DFT results

Formula; Space group; Case; Theory; Remark; Result
hP12-WB2; P63/mmc; -; WC; -; density of states within about 0.4 eV of the Fermi level 0.266 states/eV per atom
HfSnS2Te2; P-3m1; I replacing S, site fraction 1/8; HSE06+D3(BJ); -; density of states within about 0.4 eV of the Fermi level 0.231 states/eV per atom
Co2Pd7Ni5; P3m1; Ag replacing Ni (site 5 of 5), with 6.67% silver; PBEsol; -; "density of states within about 0.4 eV of the Fermi level 1.398 states/eV per atom; spin polarisation near the Fermi level -59.46 %; net spin moment of the cell 27.5 μB; largest spin moment on one atom 2.016 μB"
CoNiSi4; Pmmn; Ru substituting for Co, 1 in 4; WC; -; density of states within about 0.4 eV of the Fermi level 0.241 states/eV per atom
Sc5CO5; C2/m; neutral Sc interstitial, 33-atom cell; TM; -; density of states within about 0.4 eV of the Fermi level 0.238 states/eV per atom
CuFeCo4Se8; I-4m2; -; r²SCAN+rVV10; not the ground state; "density of states within about 0.4 eV of the Fermi level 0.360 states/eV per atom; spin polarisation near the Fermi level -13.40 %; largest spin moment on one atom 3.283 μB"
Ti2Pd3Te8Se2; P3m1; Nb replacing Ti (next to 3 Se and 3 Te), site fraction 1/6; optB88-vdW; -; density of states within about 0.4 eV of the Fermi level 0.622 states/eV per atom
Sc5PS4; Immm; -; r2SCAN; -; density of states within about 0.4 eV of the Fermi level 0.475 states/eV per atom
HfTiTe4; Imma; Nb replacing Hf, site fraction 1/4; r2SCAN; -; density of states within about 0.4 eV of the Fermi level 0.459 states/eV per atom
Ta2NbWC3; R3m; Ti replacing Nb, site fraction 1/4; HSE06; -; density of states within about 0.4 eV of the Fermi level 0.288 states/eV per atom
Sc6In2O; Fm-3m; Si replacing In, site fraction 1/8; HISS; -; density of states within about 0.4 eV of the Fermi level 0.799 states/eV per atom
Nb2WMo4; Fmm2; Ta substituting for Nb (next to 2 Mo, 4 Nb and 2 W), 25% Ta; HISS; -; density of states within about 0.4 eV of the Fermi level 0.436 states/eV per atom